Simulation summary

| Formula | Space group | Case | Functional | DOS near EF (about ±0.4 eV) [states/eV per atom] |
|---|---|---|---|---|
| Al3Ru4Mo | P4/mmm | neutral Mo monovacancy, supercell size: 32 atoms | r2SCAN | 0.607 |